First-principles data

Ca3Ag2Al7 in R-3m, neutral C interstitial, 48-atom cell, from the pure elements / r2SCAN+D3(BJ)-ATM+SOC / formation energy 1.8 eV
Ra2LuSbO6 in Fm-3m / hybrid DFT (HSE06) / unit-cell parameter a 8.444 angstrom
GaPu$_{3}$ (311) in Pm$\bar{3}$m, 6.7 Å thick / DFT (LDA) (remark: not the ground state) / γ$_{surf}$ 1.7 J/m²
Ga$_{4}$IrZn in I4/mcm, neutral Ir-site vacancy (VIr), cell size N$_{atoms}$ = 24 / DFT (LDA) / electronic DOS in a window of about ±0.4 eV centered on the Fermi energy 0.404 states/eV per atom